Computed values

| crystal | space group | theory | remark | ω_max(Γ) [cm⁻¹] |
|---|---|---|---|---|
| Ta4GaGeC2 | P-6m2 | SevenNet-l3i5 (machine-learned potential) | without LO-TO splitting | 558 |
| YGeBi | Cmcm, orthorhombic | SevenNet-0 (machine-learned potential) | without LO-TO splitting | 136 |
| SrMg₂AuGa | I4mm, tetragonal | DFT (PBEsol) | without LO-TO splitting | 258 |
| Ag₈Sb | I4/mmm, tetragonal | DFT (PBEsol) | without LO-TO splitting | 151 |
| NiCuAl | Cmcm, orthorhombic | SevenNet-l3i5 (machine-learned potential) | doubtful: it relaxed to a cell whose proportions differ from the given one's by over 8%; without LO-TO splitting | 345 |
| Pd₄AuCu | P4/mmm, tetragonal | EAM (force field) | without LO-TO splitting | 219 |
| BaPtZn | P6̄m2, hexagonal | DFT (PBEsol) | without LO-TO splitting | 184 |
| TiMoSe₄ | Cm, monoclinic | DFT-LDA | without LO-TO splitting | 322 |
| Zr₃VIn₂C₂ | P3m1, trigonal | MACE-MPA-0 (machine-learned potential) | without LO-TO splitting | 485 |
| CaPtH₄ | Immm, orthorhombic | PET-MAD-S 1.6 (machine-learned potential) | without LO-TO splitting | 2129 |
| NiRhF6 | P312 | r2SCAN meta-GGA | without LO-TO splitting | 559 |
| Hf₄GaAsN₂ | P6̄m2, hexagonal | PET-OMAD-S (machine-learned potential) | without LO-TO splitting | 502 |